DFT results

## orthorhombic Mg$_{2}$YAg (No. 63), titanium substituting for yttrium, on 1 of 8 sublattice sites
DFT (PBEsol) results
near-Fermi-level density of states (DOS, window half-width ≈ 0.4 eV): 0.679 states/eV per atom
electron spin polarization in an energy window around E$_{F}$: 5.70 %
largest local spin magnetic moment μ$_{spin}$: 1.203 μ_B

## cubic Sr$_{2}$RuAlO$_{6}$ (No. 225), neutral strontium vacancy, vs. pure elements, 40 atoms/cell
N12 results
remark: not the ground state; doubtful: it includes the strain energy of another functional's geometry
defect formation energy: 7.0 eV